{"compound": "coccinite (mercury(II) iodide)", "lab value": "density 6.36 g/cm³ (α, tetragonal, red, 293 K)", "method": "r2SCAN+D4", "calculated density [g/cm^3]": 6.09, "energy above the convex hull of competing phases [meV/atom]": -70}
{"compound": "Th2SiO6", "space_group": "C2", "method": "r2SCAN+rVV10", "calculated density [g/cm^3]": 8.09, "energy above the convex hull of competing phases [meV/atom]": 111, "atomization energy per atom [eV/atom]": 7.62}